First-principles data

Crystal; Space group; System; Theory; Result
Cu1 La1 P2 Zn1; P3m1; -; r²SCAN, of the electrons alone, at long wavelengths; "refractive index 4.002; birefringence 0.185"
Bi1 F1 O3 Te1; P21/c; -; r²SCAN+D4; "lowest optical vibration at Γ 33 cm⁻¹; highest vibration at Γ, with the longitudinal shift 764 cm⁻¹; least principal static permittivity 13.51"
BaSeS2; P-421m; -; r²SCAN+rVV10; "density 4.58 g/cm³; energy above competing phases -9 meV/atom; cohesive energy 4.08 eV/atom"
Ag2 Ba1 Mg1 O8 V2; P-3; -; DFT (r2SCAN); calculated least direct gap 3.26 eV
B1 Be1 Sc1; P63/mmc; -; DFT (r2SCAN); volume 11.7 Å³ per atom
TaV4Ru3; Im-3m; -; r²SCAN+rVV10; frequency of ⁵¹V's highest NQR line 0.31 MHz
Ir4 Li1 Re1 Zn2; P4/mmm; -; the learned potential PET-MAD, at its own relaxed structure and not DFT's; "volume in a learned potential, at its own relaxed structure 13.32 Å³ per atom; formation energy in a learned potential, at its own relaxed structures -0.123 eV per atom; energy above rivals in a learned potential, at its own relaxed structures 134 meV per atom"
α-lead(II) orthovanadate; C2; -; DFT (r2SCAN); "density 7.11 g/cm³; cohesive energy 5.19 eV/atom"
PbGaI5; P4/n; -; r²SCAN+rVV10; volume 42.0 Å³ per atom
Ba1 Cu2 Sn2; C2/m; compare: mixture; RPBE; "volume in RPBE 25.77 Å³ per atom; formation energy in RPBE -0.330 eV per atom"
Li2 Re1 Rh3 Ru2; P3m1; -; DFT (r2SCAN); energy of formation -0.08 eV per atom
Ir1 Lu2 Rh1; P4/mmm; -; DFT (r2SCAN); "density 14.45 g/cm³; energy above competing phases 12 meV/atom; states at Fermi level 0.37 per eV per atom"